Simulation summary

ωB97X-D3(BJ) predicts that gaseous LuH2⁻ (singlet, anion of: lutetium dihydride) has a Hirshfeld charge on the Lu atom of -0.37 e and a Hirshfeld charge on each H atom of -0.32 e.